compound, system, theory, remark, shift of the onset of the O K-edge absorption (relative to the same atom without the defect) [eV], shift of the centroid of the O K-edge absorption (relative to the same atom without the defect) [eV]
amorphous InZnO_x (In/Zn = 2/1), "O atom (neighbours Zn at 2.05 Å (which has 5 O), In at 2.07 Å (5 O), In at 2.20 Å (5 O), In at 2.38 Å (6 O); 3.78 Å from the defect) at an O vacancy (charge 0; the missing O was bonded to 3 In and 1 Zn; nearest metals Zn at 1.8 Å, In at 1.8 Å, In at 2.5 Å, In at 2.7 Å and Zn at 3.8 Å)", LAK with a full core hole on r2SCAN geometries, such values missed their lab check; a learned potential made the glass, -0.54, -0.23